DFT results

formula, symmetry, system, functional, density of states within about 0.4 eV of the Fermi level [states/eV per atom]
Ta5Al3, Cmmm, "Ti_Ta center (site 1 of 3), 1/20 substitution", mBEEF, 0.633
BaIrSnGe, P4/nmm, "Rh_Ir center, 1/8 substitution", DFT (LDA), 0.430
Rh2Pt3, I4/mmm, "Pt_Rh (q = 0) center, supercell of 45 atoms", DFT-PBEsol, 1.558
Cu3BiO4, Pm-3n, "H_i (q = 0) center, supercell of 32 atoms", DFT-r2SCAN, 0.376
BaSbAs2, C2/m, "H_i (q = 0) center, supercell of 32 atoms", PBEsol+D3(BJ), 0.264
NbIr3, Pm-3m, "Ag substituting for Nb, 25% Ag", DFT (LDA), 0.700
Sc2PAs, R-3m, "Li_i (q = 0) center, supercell of 28 atoms", DFT-r2SCAN, 0.139
RhPt4Cu7, P-3m1, -, DFT-HSE06, 0.370